Computed values

* Ba2CaWO6 [Fm-3m], (110) surface, 11.8 Å film: r²SCAN+rVV10 E_vac − E_CBM 2.18 eV
* CsTlCu2Cl4 [I222], (100) surface, 11.1 Å film: HSE06 hybrid DFT E_vac − E_CBM 2.45 eV
* In2AlN2As [Imm2], (100) face, 7.3 Å thick film: SOGGA E_vac − E_CBM 4.38 eV
* vanadium tin oxide V2SnO6 [P-31m], (11-20) face, 9.7 Å thick film: r2SCAN meta-GGA (remark: doubtful: the run may have ended in a false, metastable or unconverged electronic or spin state) E_vac − E_CBM 5.62 eV